Calculated properties

- α-cristobalite SiO₂(101) with a single-silanol density of 4.9 × 10^14 cm⁻², etch step (*O)2SiF2 + HCl(g) + H2O(g) → (*O)SiClF2 + *OH + H2O(g) (HCl breaking the Si-O back bond, with H2O as the proton's relay; once the site has reacted with 1 HF), 1.63 nm² cell: HSE06-D3(BJ)//r²SCAN+rVV10 (remark: not checked against measurements; a proton is already shared or passed in the adsorbed state) co-adsorption energy of both molecules before reaction (negative if bound) -0.98 eV